Simulation summary

Calculations on a gallium-for-magnesium substitution (Ga<sub>Mg</sub>) in ordered Mg<sub>0.5</sub>Zn<sub>0.5</sub>O [Pmc2<sub>1</sub>, No. 26] (an ordered alloy) with r2SCAN yield a Q<sub>Bader</sub>(Ga), q = +1 of 1.91 e.
Calculations on an In atom (bonded to 5 O at 2.06 to 2.28 Å) in amorphous In-Zn-O with In:Zn = 2:1 (defect-free, quenched sample 4) with LAK on r2SCAN geometries (remark: such values missed their lab check, which had only other elements; a learned potential made the glass; the sign means little, as η is near 1) yield a C_Q (e²qQ/h) of ¹¹⁵In of -194 MHz.
With PW6B95-D3(BJ)//ωB97X-D3(BJ), we obtain for the vapor-phase conversion of Ga(C<sub>2</sub>H<sub>5</sub>)<sub>3</sub> to Ga(CH<sub>3</sub>C(O)O)(C<sub>2</sub>H<sub>5</sub>)<sub>2</sub> by protonolysis with CH<sub>3</sub>C(O)OH (byproduct C<sub>2</sub>H<sub>6</sub>) a 298 K reaction enthalpy of -173.3 kJ/mol.
With binary-encounter-Bethe (BEB) theory on G0W0 levels//ωB97X-D3(BJ), we obtain for gaseous YCp2(SH) (name: bis(cyclopentadienyl)(sulfanyl)yttrium) (remark: not checked against measurements) a total electron-impact ionization cross section at 70 eV of 33.3 Å², a total electron-impact ionization cross section at 100 eV of 31.8 Å², a total electron-impact ionization cross section at 200 eV of 24.6 Å², a total electron-impact ionization cross section at 500 eV of 14.2 Å² and a total electron-impact ionization cross section at 1000 eV of 8.55 Å².
With r2SCAN+rVV10, we obtain for Zn-Zr co-doped h-BN-like Al<sub>0.75</sub>Sc<sub>0.25</sub>N (2.08% Zn, 2.08% Zr of cation sites), constrained to be planar (stress-free, one quasi-random Al34Sc12ZrZnN48 cell) an effective coordination number of Al of 4.5, a mean Al bond length of 1.968 angstrom, an effective coordination number of Sc of 4.9, a mean Sc bond length of 2.107 angstrom, an effective coordination number of Zn of 4.4 and a mean Zn bond length of 2.061 angstrom.
With rev-vdW-DF2, we obtain for splitting of chemisorbed CH<sub>3</sub>CHNCH<sub>3</sub> into adsorbed CH<sub>3</sub>CNCH<sub>3</sub> and a hydrogen adatom on Al-terminated NiAl(100) (remark: this method missed its lab check) a barrier height from the adsorbed reactant to the transition state of 0.52 eV and a transition-state energy relative to the gas-phase reactant of -1.94 eV.
With r2SCAN, we obtain for Bi on Si's site at the 90° Shockley partial in Si [Fd-3m] (Burgers vector 1/6⟨112⟩, line along ⟨110⟩, glide plane (111), core structure: glide set, with the single-period reconstruction, one defect per 15.4 Å of line) a nearest-neighbor distance of Bi at the dislocation core, charge state +1 of 2.64 angstrom, a net atomic charge of Bi at the dislocation core from Löwdin population analysis, charge state +1 of 0.29 e, a lowest-energy site to core center distance (q = +1) of 3.5 angstrom and an excess Voronoi volume of its most stable site in the clean dislocation core, for charge state +1 of 6.3 %.
With PBEsol, we obtain for a single W adatom on Ir(111) under 1.5% of biaxial tension (remark: the same calculation in r2SCAN+rVV10 missed its lab check on metal adatoms) an adsorption energy relative to the free atom (negative = bound) of -7.674 eV.
With r2SCAN on HSE06 geometries, we obtain for a gold-for-silicon substitution (Au<sub>Si</sub>) in zinc-blende silicon carbide (3C polytype, charge +1, spin 1, about C1 symmetry, nucleus: Si with 4 C at 1.87 to 1.88 Å, 1.87 Å from the atom with the most spin) (remark: the ground state is unsure; the isotropic part lacks core polarization) a Si-29 contact hyperfine constant of 10.0 MHz and a ²⁹Si dipolar hyperfine coupling T (A∥ = a<sub>iso</sub> + 2T) of 0.21 MHz.
Calculations on a single adatom of W on Al(111) with one quarter of its top-layer sites taken by Ru with transition-state theory on PBEsol with r2SCAN+rVV10's prefactor (remark: not checked against measurements; a lower route may have been missed; a lower site may have been missed; the adatom is metastable, as it's lower once it enters or rearranges the surface; the adatom is partly embedded, or the surface buckles under it; probably depends on the cell's size; functionals disagree on its spin; the added element's arrangement is assumed; the prefactor is assumed, and may be tenfold off; only a scale, as the barrier is under 3 kT) yield an atomic exchange rate per path, adatom with surface atom, at 25 °C of 1e+12 s⁻¹, an atomic exchange rate per path, adatom with surface atom, at 100 °C of 1.4e+12 s⁻¹, an atomic exchange rate per path, adatom with surface atom, at 250 °C of 2.1e+12 s⁻¹ and an atomic exchange rate per path, adatom with surface atom, at 400 °C of 2.7e+12 s⁻¹.
Calculations on an O atom (neighbours Ga at 1.78 Å (which has 4 O), In at 2.11 Å (5 O), In at 2.15 Å (6 O); 2.78 Å from the defect) at an O vacancy holding one H (charge +1; as H on metal; the missing O was bonded to 3 Ga; nearest metals Ga at 1.6 Å, Ga at 2.8 Å, Ga at 2.9 Å, In at 3.1 Å and Ga at 3.5 Å) in amorphous In-Ga oxide (In:Ga = 1:2) with r2SCAN ΔSCF (remark: not checked against measurements; a learned potential made the glass; without the cell's charged background, about 0.2 eV higher per unit of positive charge) yield a core-electron binding energy shift ΔCEBE of O 1s from the O mean in the defect-free film of -0.63 eV.
Calculations on Ca-doped layered hexagonal ZnO (8.33% of cation sites, layers held flat) (clamped to the wurtzite phase's (0001) plane at 0% biaxial strain, one quasi-random Zn44Ca4O48 cell) with HSE06 on r2SCAN+rVV10 geometries (remark: this method missed its lab check) yield a theoretical E<sub>g</sub> (counting any defect levels) of 3.1 eV.
Calculations on a germanium–magnesium defect pair (Ge<sub>Al</sub>–Mg<sub>Al</sub>) in aluminum nitride (charge +1, spin 1/2, about Cs symmetry, nucleus: Al with 4 N at 1.89 Å, 2.86 Å from the atom with the most spin) with HSE06 (remark: the isotropic part lacks core polarization) yield an a<sub>iso</sub>(²⁷Al) of 9.19 MHz and a ²⁷Al anisotropic hyperfine constant b (A∥ = a + 2b) of 0.43 MHz.
With r2SCAN+rVV10, we obtain for the reaction O-H* + O-B(OH)2* → (O)2B(OH)* + H2O (condensation; following O-H* + BCl3 → O-BCl2* + HCl and then O-BCl2* + H2O → O-BCl(OH)* + HCl and then O-BCl(OH)* + H2O → O-B(OH)2* + HCl; the grafted B is bonded to one O of the surface) on amorphous SiO2 with 4.1 OH per nm² (1.45 nm² cell) (remark: not checked against measurements; one patch of a glass that a learned potential made) a reaction energy to the separated products of 0.32 eV, a reaction energy to the separated products at the best site found of 0.15 eV, a ΔE(ads. products), pre-desorption reaction energy of -0.15 eV and a desorption energy of the volatile product of 0.47 eV.
With HISS, we obtain for N_O point defect close to the interface of amorphous Al<sub>2</sub>O<sub>3</sub> on amorphous InGaZnO<sub>4</sub> (0.6 Å into the amorphous InGaZnO4 from interface 2, at a site bonded to 1 Al + 1 Ga + 1 In) (remark: one site in one model; not converged with the cell's size; the same calculation in HSE06 missed its lab check) an effective correlation energy U_eff at charge state 0 of 0.34 eV.
Calculations on a zirconium–oxygen defect pair (Zr<sub>La</sub>–O<sub>i</sub>) in A-type lanthanum oxide (charge +2, spin 1/2, about C1 symmetry, nucleus: La with 7 O at 2.34 to 2.74 Å, 4.76 Å from the atom with the most spin) with HSE06 (remark: the isotropic part lacks core polarization) yield a smallest-magnitude principal value of the HFC tensor A(¹³⁹La) of 7.02 MHz, a lanthanum-139 principal hyperfine constant A<sub>2</sub> (second largest in magnitude) of 7.15 MHz and a principal ¹³⁹La hyperfine coupling of largest magnitude of 17.7 MHz.
With PBE0-D3(BJ)/SMD//B3LYP-D4, we obtain for the aqueous cleavage of the Si-O bond of Si(OH)3-OSn(OH)3 (a cluster model of a silicate of Sn) by H3PO4 (3 further explicit waters, etchant at 1 mol/L, an alternative to the lowest path found, associative path) (remark: this method missed its lab check; the metal has fewer neighbors than in many solids, so may react far more easily than its film; the metal may hold too few waters; forms with a further bridge, which can be much lower, were left out) a maximum Gibbs energy rise from the reactants or any minimum to a later transition state at 25 °C of 62.8 kJ/mol.
Calculations on a surface Co atom (bonded to 9 Co, and to C and Al of the adsorbate; 0.1 Å above the adsorbate-free surface's top heavy atom) beside the adsorbed product of the step AlMe* → Al* + Me* (earlier: AlMe3 monomer dissociates at its bond to Me, then the fragment gives Me to the face) on Co(0001) (clean surface) (coverage 1.19 per nm²) with r2SCAN on r2SCAN+rVV10 geometries (remark: the product may have lower forms) yield a Bader charge on Co in the ground state of 0.11 e, a Bader charge on Co in the core-hole state, including the charge of the hole of 0.00 e, a site-resolved Co spin moment in the electronic ground state of 1.86 μB and a spin magnetic moment localised on the cobalt site with the core-level vacancy present of 0.46 μB.
With r2SCAN on r2SCAN+rVV10 geometries, we obtain for reacted RuO4 (split into O3Ru (on In and P) and O (on In and P)) on bare InP(110) (coverage 0.68 per nm²) (remark: other products may be lower) a change in the vacuum energy level from the adsorbate-free to the adsorbate-covered surface of 0.40 eV.
With PBE0-D3(BJ) on r2SCAN+rVV10 geometries, we obtain for one Kr atom in Y<sub>2</sub>Si<sub>2</sub>O<sub>7</sub> (amorphous) (at one cell's bottleneck, in a ring of 4 Y, 2 Si and 6 O atoms, centred 1.39 Å from the nearest atom of the undisturbed glass, closest contact Kr to O 2.71 Å) (remark: not checked against measurements; a learned potential made the glass; bonds of the glass change; a lower path may be missing) a permeation barrier (highest point on the lowest-barrier path through the glass, relative to the free gas) of 4.55 eV and an overall diffusion barrier along the optimal minimum-energy path (MEP) through the glass, referenced to the lowest-energy site of 3.67 eV.
Calculations on [Cr(NH<sub>2</sub>OH)(OH)(H<sub>2</sub>O)<sub>4</sub>]²⁺(aq) (octahedral, quartet, ligand bound by 1 O on N, protonated at amine N; ligand, in any protonation state: hydroxylamine) with ωB97M-V/SMD//B3LYP-D4 with no outer waters yield a HOMO level of -10.368 eV, an orbital energy of the possibly diffuse LUMO of 0.357 eV, a continuum solvation energy of -893.8 kJ/mol and a dipole moment relative to the centre of mass of 3.93 D.
Calculations on gaseous AsMe2(OtBu) (name: (tert-butoxy)dimethylarsine) with binary-encounter-Bethe (BEB) theory on G0W0 levels//ωB97X-D3(BJ) (remark: this method missed its lab check) yield a peak electron-impact TICS of 24.2 Å².
With r2SCAN, we obtain for an In atom (neighbours O at 2.14, 2.15, 2.16 and 2.26 Å; H at 1.79 Å; nearest metal Zn at 3.04 Å; 1.79 Å from the defect) at an O vacancy holding one H (charge +1; as H on metal; the missing O was bonded to 4 In; nearest metals In at 2.0 Å, In at 2.4 Å, In at 2.4 Å, In at 2.9 Å and In at 3.4 Å) in amorphous In-Zn oxide (In:Zn = 5:1) (remark: such values missed their lab check, which had only other elements; a learned potential made the glass) a C_Q (e²qQ/h) of ¹¹⁵In of -318 MHz and a η<sub>Q</sub> of 0.66.
Calculations on an adlayer of atomic I on Al-terminated D023-ZrAl3(110) (1.47 nm² cell) with rev-vdW-DF2 (remark: the surface itself rearranges; at best metastable in rev-vdW-DF2; may be far too high, as forms that rebuild the surface were set aside) yield a φ (coverage 7.5 nm⁻²) of 5.01 eV and a Δq<sub>Bader</sub> per adsorbate (mean, negative for electron gain) at 7.5 nm⁻² of -0.64 e.